When the reaction O-H* + VOCl3 → O-VCl3(OH)* (addition across a double bond) on silanol-terminated SiO<sub>2</sub>(101) in the α-cristobalite structure, α<sub>OH</sub> = 4.9 OH/nm² (single silanols only) (surface supercell of 1.63 nm²) is calculated with transition-state theory on HSE06-D3(BJ)//r2SCAN+rVV10 (remark: not checked against measurements; a lower path may exist), the log10 of the rate constant of crossing the barrier in s⁻¹ (from the adsorbed state, 300 °C) is 3.0 and the log10 of the rate constant of crossing the barrier in s⁻¹ (from the adsorbed state, 400 °C) is 4.3.